We ran PBEsol on AuCu6Zn in P4/mmm (on the lattice of NiCu6Zn) and found that its phonon-limited basal-plane resistivity at room temperature is 2.990 μΩ cm, its phonon-limited resistivity along the c axis at room temperature is 2.555 μΩ cm, its λ_ep is 0.149 and its electron MFP at room temperature is 29.73 nm.

When thortveitite-type indium germanate (+1.2% shear, axes [100] and [010]) is calculated with MACE-MPA-0 (machine-learned potential), the softest optical mode frequency at q = 0 (negative if unstable) is -35.40 cm-1.

When ordered Cs0.5K0.5HI2 in I422, No. 97 (2 GPa) is calculated with PBEsol, the cell volume per atom is 32.4 Å3/atom.

We ran PBEsol on Co2 Fe1 Mn1 N1 in P4/mmm, No. 123 and found that its softest optical mode frequency at q = 0 (negative if unstable) is 99.73 cm-1.